Simulation summary

## IrIn₂BiO₈ [Cmmm, no. 65], (010) surface, thickness t = 6.9 Å
r²SCAN+rVV10 results
remark: not the ground state; doubtful: it includes the strain energy of another functional's geometry
surface energy: 0.75 J/m^2

## Ag₇Cu [P4/mmm, no. 123], (110) surface, thickness t = 6.1 Å
hybrid DFT (HSE06) results
remark: doubtful: it includes the strain energy of another functional's geometry
surface energy: 0.89 J/m^2

## Ir3Si [I4/mcm], Co substituting for Si, 1 in 8
DFT (r2SCAN) results
a-axis length: 5.236 Å
lattice constant c: 8.007 Å
mean dopant-site bond length (CN = 8): 2.546 Å
relative change in volume per atom: 0.060 %

## CsAuNH3 [C2/c]
r²SCAN+D3(BJ) results
calculated largest gap near E_F: 1.079 eV
calculated ε(lowest unoccupied) − ε(highest occupied): 1.079 eV